Calculated properties

LAK predicts that orthorhombic NaK2TlBr4 (No. 65) has an energy of mixing from NaTl3Br4 and NaK3Br4 in the Cmmm structure of -8.804 meV/atom.